Calculated properties

- Cd₃PtGa₃Ge₂ (P6̄2m): SCAN+rVV10 enthalpy of formation -0.08 eV atom⁻¹
- Ta₅Cr₄Ni (P4/mmm): PET-OMat-S (machine-learned potential) enthalpy of formation -0.06 eV atom⁻¹
- SrCoMgGa₂ (P4/mmm): DFT (PBEsol) enthalpy of formation -0.28 eV atom⁻¹
- TaNi6Ga (P4/mmm): LAK (remark: doubtful: it includes the strain energy of another functional's geometry) enthalpy of formation -0.23 eV atom⁻¹
- MoRh₂ (I4/mmm): r2SCAN meta-GGA enthalpy of formation -0.16 eV atom⁻¹
- yavapaiite-type BaZrP₂O₈: rSCAN (remark: doubtful: it includes the strain energy of another functional's geometry) enthalpy of formation -3.14 eV atom⁻¹
- Mn₄GaPb₃ (R3): DFT (PBEsol) enthalpy of formation 0.45 eV atom⁻¹
- RbCuSi₂ (P4₂/mmc): r2SCAN meta-GGA enthalpy of formation 0.58 eV atom⁻¹
- CoNi (Pnma): r2SCAN+rVV10 (remark: doubtful: it includes the strain energy of another functional's geometry) enthalpy of formation -0.03 eV atom⁻¹
- LiScPb₂O₆ (R3): r2SCAN meta-GGA enthalpy of formation -1.89 eV atom⁻¹
- ScZr₄TiPb₄ (P4/m): r2SCAN+SOC enthalpy of formation -0.29 eV atom⁻¹
- BeHg3Se2Te2 (Cmm2): r2SCAN meta-GGA enthalpy of formation -0.29 eV atom⁻¹
- Y2Ru3RhB4C2 (C222): r2SCAN meta-GGA enthalpy of formation -0.46 eV atom⁻¹
- Cu2CdGeSe2Te2 (Fmm2): PET-OMAD-S (machine-learned potential) enthalpy of formation -0.20 eV atom⁻¹
- Co₂Ni₂GeSi (P4mm): MACE-MPA-0 (machine-learned potential) enthalpy of formation -0.27 eV atom⁻¹
- C21H12OS2 (P2/c): r2SCAN+rVV10 enthalpy of formation -0.01 eV atom⁻¹